{"formula": "H-transfer step from adsorbed CH3C(CH2)O to the Pt(111) surface, CH3C(CH2)O* → CH3C(CH)O* + H*", "xc": "harmonic transition-state theory on RPBE//rev-vdW-DF2", "log10 of the forward rate coefficient in s⁻¹ at 200 °C": 6.6, "log10 of the forward rate coefficient in s⁻¹ at 300 °C": 7.7, "log10 of the forward rate coefficient in s⁻¹ at 400 °C": 8.5, "base-10 logarithm of the per-site reverse rate constant in s⁻¹ at 300 °C and unit coverages": 6.7}
{"formula": "hydroxylated α-Al2O3(1-102) with 4.1 μ1-OH and 4.1 μ-OH per nm²", "case": "etch step *Al + *OH + HF(g) → *Al-F + H2O(g) (HF turning OH into H2O), 1.22 nm² supercell", "xc": "RPBE//r²SCAN+rVV10", "remark": "not checked against measurements; a better way to the gas may need less", "desorption energy of the gas-phase product [eV]": 1.04}
{"formula": "zinc-blende GaAs", "sg": "F-43m", "case": "Ta on Ga's site, charge 0, spin 1, about Td symmetry, nucleus: As with 4 Ga at 2.45 to 2.46 Å, 6.2 Å from the atom with the most spin, mean of 12 alike", "xc": "DD-PBE0 on HSE06 geometries", "remark": "the isotropic part lacks core polarization", "⁷⁵As isotropic hyperfine coupling constant a_iso [MHz]": 5.14, "axial component T of the As-75 hyperfine tensor (A∥ = a_iso + 2T) [MHz]": 0.49}
{"formula": "isolated Mo adatom at the A step of stepped Ag(111) (square microfacet)", "xc": "transition-state theory on RPBE with r²SCAN+rVV10's prefactor", "remark": "the same calculation in r2SCAN+rVV10 missed its lab check on barriers; the adatom is metastable, as it's lower once it enters or rearranges the surface; only a scale, as the barrier is under 3 kT", "per-path rate constant for adatom hopping on the terrace at 25 °C [s⁻¹]": 2.6e+11, "per-path rate constant for adatom hopping on the terrace at 100 °C [s⁻¹]": 3.5e+11, "per-path rate constant for adatom hopping on the terrace at 250 °C [s⁻¹]": 4.9e+11, "per-path rate constant for adatom hopping on the terrace at 400 °C [s⁻¹]": 5.9e+11}